rhombohedral BaO3Ti (+1.5% strain applied along the [0001] axis) was studied in GGA-PBEsol, where its mean electron mass equals 1.03 m_e. Experiment gives BaO3Ti (P4mm) an electron mass of 6.5 m_e (n-type).
Within r2SCAN+rVV10, AlScIn2N4 in I-4m2 is found to have a mean electron mass of 0.18 m_e.
Al2PSb in P-4m2 (at 4 GPa) was studied in PBE+D3, where its mean electron mass equals 0.25 m_e.
Within r²SCAN, cubic Rb2S (uniaxial ε_[001] = +2.25%, ε⊥ = 0) is found to have a mean electron mass of 0.36 m_e.
ScGaAl2N4 in P4mm was studied in MS2 (remark: doubtful), where its mean electron mass equals 0.29 m_e.
Within GGA-PBE, Na2O in Fm-3m is found to have a mean electron mass of 0.32 m_e.
Within LDA, InAlP2 in P-4m2 is found to have a mean electron mass of 0.31 m_e.
zincblende InP in F-43m (uniaxial ε_[111] = +2.4%, ε⊥ = 0) was studied in mBJ, where its mean electron mass equals 0.11 m_e. Experiment gives unstrained InP (zincblende, F-43m) an electron mass of 0.077 m_e (300 K).